Simulation summary

At the PET-OMat-S (machine-learned potential) level, a rhombohedral HfMoFe2Sb2(11-20) slab [R3m, no. 160] (d_slab = 6.3 Å) shows a γ_surf of 1.63 J/m².